Calculated properties

When the etch step *NiCl + *Cl → NiCl2(g) (the Ni is an adatom, and takes Cl from the terrace) on (110) NiAl with 6.5 Cl nm⁻² on its terrace (0.92 nm² supercell) is calculated with transition-state theory on r²SCAN+rVV10 (remark: not checked against measurements; the products lie above the transition state), the decimal logarithm of the rate constant for surmounting the barrier (s⁻¹) at T = 25 °C is 8.8, the decimal logarithm of the rate constant for surmounting the barrier (s⁻¹) at T = 250 °C is 10.4 and the decimal logarithm of the rate constant for surmounting the barrier (s⁻¹) at T = 600 °C is 11.3.
When a Ga atom (bonded to 4 O; 3.81 Å from the defect) at an O vacancy (charge +2; the missing O was bonded to 2 In and 1 Ga; nearest metals In at 2.3 Å, In at 2.5 Å, Ga at 3.0 Å, In at 3.2 Å and Ga at 3.4 Å) in amorphous InGaZnO4 is calculated with r2SCAN (remark: not checked against measurements; a learned potential made the glass; without the cell's charged background, about 0.2 eV higher per unit of positive charge; with the core hole its sign may differ), the initial-state Ga 1s core-level binding energy shift relative to the Ga average in the defect-free film is 0.38 eV and the change in the atom's initial-state Ga 1s binding energy on introducing the defect is 0.23 eV.
When a surface Al atom (bonded to 4 O, and to C of the adsorbate; 1.7 Å below the adsorbate-free surface's top heavy atom) beside intact adsorbed 1,3-dimethylimidazol-2-ylidene on a-Al₂O₃ (7.2 OH/nm²) (0.90 nm⁻² coverage) is calculated with PBEsol ΔSCF on r²SCAN+rVV10 geometries (remark: one small patch, and a learned potential made the glass; the surface is metastable, as it has a lower form), the ΔBE(Al 2p3/2) vs. the substrate peak is 0.36 eV.
When a surface Ru atom (bonded to O and 9 Ru, and to N of the adsorbate; 1.1 Å below the adsorbate-free surface's top heavy atom) beside the adsorbed product of the step SiMe3(NMe2) → SiMe3* + NMe2* on Ru(0001), with a quarter layer of O in hcp hollows (2×2) (coverage 0.99 per nm²) is calculated with RPBE ΔSCF on r²SCAN+rVV10 geometries (remark: its lab check passed, but had no case like this; the product may have lower forms), the Ru 3d5/2 core-level binding energy (CLBE, Fermi-level reference, aligned to one measured peak) is 280.23 eV and the ΔBE(Ru 3d5/2) vs. the substrate peak is 0.23 eV.
When CH₃CHO* dissociation to CH₃CO* + H* at the (110) surface of tungsten is calculated with harmonic transition-state theory on r²SCAN+rVV10//rev-vdW-DF2 (remark: the same calculation in rev-vdW-DF2 missed its lab check on barriers), the log10 k_fwd (s⁻¹) at 200 °C is 11.8, the log10 k_fwd (s⁻¹) at 300 °C is 12.1, the log10 k_fwd (s⁻¹) at 400 °C is 12.3, the base-10 logarithm of the per-site reverse rate constant in s⁻¹ at 300 °C and unit coverages is 4.3 and the log10 of the reaction probability per gas-surface collision at 300 °C is 0.0.
When the removal of one surface atom as NH3(g) on AlN(10-10), with one NH2 on each top Al and one H on each top N, after adsorbing 2.2 HF per nm² (0.93 nm² supercell) is calculated with RPBE//r²SCAN+rVV10 (remark: not checked against measurements; an upper bound), the lowest-energy removal cost among the sites examined, any ligands taken off the surface is 1.95 eV.
We ran DD-PBE0 on HSE06 geometries on Sn on Hf's site next to a vacancy of O in monoclinic HfO2 in P21/c (charge +1, spin 1/2, on the O site with 3 Hf at a mean 2.08 Å, about C1 symmetry, nucleus: O with 2 Hf at 2.01 to 2.07 Å and 1 Sn at 2.17 Å, 2.17 Å from the atom with the most spin) (remark: this charge is never the stable one) and found that its Fermi contact hyperfine coupling a_iso of ¹⁷O is -57.1 MHz, its axial component of the ¹⁷O hyperfine tensor, (A∥ − A_iso)/2 is -18.1 MHz, its ¹⁷O quadrupolar coupling constant C_Q is -2.58 MHz and its Voronoi spin population of the atom is 0.117 electrons.
We ran harmonic transition-state theory on optB88-vdW//rev-vdW-DF2 on the conversion of adsorbed Mo(C₂H₅)I₃ and adsorbed hydrogen into adsorbed MoI₃ and adsorbed C₂H₆ on Mo(110) (remark: the same calculation in rev-vdW-DF2 missed its lab check on barriers; further bonds break past the saddle) and found that its base-10 logarithm of the per-site forward rate constant in s⁻¹ at 200 °C and unit coverages is 3.4, its base-10 logarithm of the per-site forward rate constant in s⁻¹ at 300 °C and unit coverages is 5.1 and its base-10 logarithm of the per-site forward rate constant in s⁻¹ at 400 °C and unit coverages is 6.3.
When the gas-phase dissociation SiH3(CH2Ph)⁺ → SiH3 + CH2Ph⁺ is calculated with ωB97M-V//ωB97X-D3(BJ) (remark: not checked against measurements), the energy of dissociation at 0 K is 2.10 eV.
We ran LDA on r²SCAN+rVV10 geometries on a free-standing (100) slab of tetragonal (P42/nmc) Hf₀.₅Zr₀.₅O₂ with 5 cation layers (indices defined for lattice constants 3.6, 3.6, 5.2 Å, hafnium and zirconium occupying alternate planes, nothing adsorbed) (remark: not checked against measurements) and found that its surface energy per unit area (mean of both faces) is 1.78 J/m², its ΔE vs. bulk monoclinic (P21/c) is 907.0 meV per cation, its bulk energy of the parent phase with respect to monoclinic P21/c bulk is 84.5 meV per cation and its vacuum-level difference ΔE_vac between the two sides (absolute value) is 0.00 eV.
We ran ωB97M-V//ωB97X-D3(BJ) on the reaction Nb(OH)⁺(g) → Nb⁺(g) + OH(g) (remark: not checked against measurements; an atom's spin-orbit lowering may be too small) and found that its energy of dissociation at 0 K is 4.82 eV.
When the adsorbed product of the step O-Si(OEt)3* + H2O → O-Si(OH)(OEt)2* + EtOH (earlier: Si(OEt)4 binds at O-H and loses OEt as EtOH) on α-cristobalite SiO2(101) with 4.9 single silanols per nm² (coverage 0.61 per nm²) is calculated with r²SCAN on r²SCAN+rVV10 geometries (remark: the product may have lower forms), the ΔE_vac relative to the adsorbate-free surface is -0.32 eV.
When La dissolved interstitially in amorphous silicon nitride SiN:H with 20% H (ground-state site in each structural model, averaged over models) is calculated with HSE06 on r²SCAN geometries (remark: not checked against measurements; the glass is a bond-switching model; charge or spin leaves the guest in some cells; the guest binds to a flaw of the glass in some cells), the (0/+1) donor level above the valence band is 3.81 eV.
When the reaction La* + F* + HBr(g) → LaBr* + HF(g) at a top La atom (originally bonded to 9 F) on LaF₃ surface with (0001) orientation (1.33 nm² supercell) is calculated with ωB97M-V//r²SCAN+rVV10 (remark: not checked against measurements), the energy change on ligand uptake is -0.29 eV.
We ran r²SCAN+rVV10 on a Cl atom (bonded to Ti, and to Ru of the surface; one of 4 alike) of intact adsorbed TiCl4 on clean RuAl(110) (1.00 nm⁻² coverage) (remark: partly dissociated, with a bond stretched by over 18%; at best metastable, as a reacted form is lower) and found that its chlorine–titanium bond length is 2.39 Å, its distance from adsorbate Cl to the bonded surface Ru atom is 2.50 Å and its height relative to the topmost heavy atom of the surface before adsorption is 2.5 Å.
When an In atom (bonded to 5 O at 2.08 to 2.44 Å) in amorphous form of In₂O₃ (quenched structure 3, no defects) is calculated with LAK on r²SCAN geometries (remark: such values missed their lab check, which had only other elements; a learned potential made the glass), the ¹¹⁵In quadrupolar coupling constant C_Q is -157 MHz.
We ran r²SCAN+rVV10 on the reaction BH3(g) + H* → BH2* + H2(g) (exchange with a surface group; the two bonds swap partners) at a surface Si atom on Si(110)-H surface (1.25 nm² supercell) and found that its ZPE contribution to the adsorption energy of the precursor state before reaction is 0.13 eV and its ZPE contribution to the overall reaction energy, with reactants and products both at infinite separation is -0.09 eV.
When phosphorus-site antimony (Sb_P) in zinc-blende aluminium phosphide (neutral charge state) is calculated with HSE06, the on-site IFC of Sb (isotropic) is 12.4 eV/Å².
When silicon-site tin (Sn_Si) in zinc-blende carborundum (charge state 0, 1×10²⁰ defects per cm³) is calculated with HSE06 (partly with r²SCAN force constants) + T-matrix and Boltzmann transport (remark: the same calculation in r2SCAN missed its lab check; may not be converged in the phonon mesh; from a small supercell, whose images affect the defect strongly), the k_L (T = 200 K) is 279 W/m·K, the k_L (T = 400 K) is 175 W/m·K and the k_L (T = 600 K) is 127 W/m·K.
When Al on Ti's site in a stack of monoclinic HfO2(001) between TiN(111) electrodes (in the electrode's outer plane at interface 1, at a site bonded to 1 Hf + 3 N + 1 O, 6.3×10¹³ per cm²) is calculated with HSE06 (remark: one site in one model), the QTAIM atomic charge of Al is 1.32 e.
We ran CCSD(T)//ωB97X-D3(BJ) on e + BBrI → Br + BI+ + 2e (dissociative ionization, gas phase) (remark: not checked against measurements) and found that its thermodynamic threshold (T = 0 K) is 12.04 eV.
When an isolated Mg⁰–Tl⁰ atom pair (head-on impact, CM-frame energies, lowest electronic state obtained) is calculated with scalar-relativistic ωB97M-V (remark: not checked against measurements), the r_min at 1000 eV is 0.563 Å and the r_min at 3000 eV is 0.3899 Å.
We ran scalar-relativistic r²SCAN on an isolated Kr⁰–Zr⁰ atom pair (lowest electronic state found, relative to the separated-atom limit) (remark: not checked against measurements) and found that its interaction energy at a separation of 0.7 Å is 708.2 eV, its interaction energy at a separation of 0.8 Å is 446.9 eV and its interaction energy at a separation of 0.9 Å is 293.5 eV.
When Si–N bond cleavage by aqueous OH⁻ in the silicon nitride cluster model Si(NHSiH₃)(OH)₂-NHSiH₃ (3 additional explicit water molecules, 1 M etchant, associative mechanism) is calculated with PBE0-D3(BJ)/SMD//B3LYP-D4 (remark: this method missed its lab check), the free energy of the pre-reaction complex with respect to the isolated reactants at 25 °C is -14.9 kJ mol⁻¹, the Gibbs energy of activation Δ‡G for TS1 measured from the isolated reactants (formation of the Si-O bond, 25 °C) is 55.2 kJ mol⁻¹, the free-energy difference at 25 °C (first intermediate, an adduct, minus separated reactants) is 23.0 kJ mol⁻¹, the Gibbs free energy of the second transition state (H transfer) relative to the separated reactants at 25 °C is 49.1 kJ mol⁻¹, the Gibbs energy ΔG of the 2nd intermediate (addition complex) relative to the infinitely separated reactants at 25 °C is 39.5 kJ mol⁻¹ and the TS3 free energy vs. free reactants (H transfer with Si-N bond rupture, 25 °C) is 39.8 kJ mol⁻¹.
When one Bi atom on suspended single-layer 1H-WSe₂ with a pair of neighbouring V_Se in the upper face (adsorbed from below) is calculated with r²SCAN+rVV10, the Bi Bader charge is 0.07 e, the atomic moment of bismuth by Hirshfeld analysis is 2.67 μ_B, the net spin moment is 3 μ_B and the shortest Bi–Se distance d_min is 3.70 Å.
When the reaction Si-F + HF → Si-F + HF of one molecule with one Si-F bond in fluorine-doped silicate glass (SiOF) with 7 at% F (Si₃₆F₈O₆₈ supercell) (at one 1.58 Å bond picked for a low transition state, with the attacked Si bonded to F at 1.58, O at 1.60, O at 1.61 and O at 1.61 Å, and the leaving F to Si at 1.58 Å, the 2nd of 2 such) is calculated with r²SCAN+rVV10 (remark: not checked against measurements; the glass is a bond-switching model), the encounter complex energy relative to the infinitely separated molecule and glass is -0.47 eV.
When a germanium–vacancy defect pair (Ge_Ga–V_N) in hexagonal gallium(III) nitride (ground-state structure at each charge state q) is calculated with r2SCAN (remark: not checked against measurements), the (0/+1) donor level above the valence band is 1.93 eV, the linear pressure coefficient of ε(+1/0) − E_VBM is -3 meV/GPa and the pressure coefficient of the depth of the (+1/0) charge transition level below the conduction band edge is 38 meV/GPa.
When an isolated pair of neutral Ne and Te atoms (lowest electronic state found, classical scattering by the repulsive part of the potential, by centre-of-mass energy) is calculated with scalar-relativistic MP2 (remark: not checked against measurements), the momentum-transport cross section for collisions at 100 eV is 3.44 Å², the momentum-transport cross section for collisions at 300 eV is 2.11 Å², the momentum-transport cross section for collisions at 1000 eV is 1.03 Å² and the momentum-transport cross section for collisions at 3000 eV is 0.483 Å².
When the reaction H(g) + H* → H2(g) (abstraction by a radical) at a surface Ge atom on H-covered Ge(001)-2×1 (2.56 nm² supercell) is calculated with rev-vdW-DF2//r²SCAN+rVV10 (remark: not checked against measurements), the ΔE_rxn from the separated reactants to the separated products is -1.70 eV, the reaction energy from separated reactants to adsorbed products, before desorption is -1.73 eV and the product desorption energy is 0.04 eV.
We ran RPBE//rev-vdW-DF2 on CH₃CNCH* dissociation to CH₂CNCH* + H* at the (111) surface of iridium (remark: not checked against measurements) and found that its reaction energy for separately adsorbed reactants and products is 0.11 eV.
We ran optB88-vdW//rev-vdW-DF2 on AlCl₃I on Al-terminated Al₃Ti(110) (remark: the same calculation in rev-vdW-DF2 missed its lab check; some starts fell apart, so it may be short-lived) and found that its formation energy taking Al(s), HCl(g), HI(g) and H₂(g) as the reference states is -6.24 eV.
When the aqueous-phase reaction of NH₃ with Si(OH)₃-SiH₃ (Si cluster model) that breaks the Si-Si bond (3 additional explicit water molecules, 1 M etchant, associative mechanism) is calculated with PBE0-D3(BJ)/SMD//B3LYP-D4 (remark: this method missed its lab check), the G_rel of the product complex (25 °C, reference: infinitely separated reactants) is -45.7 kJ mol⁻¹.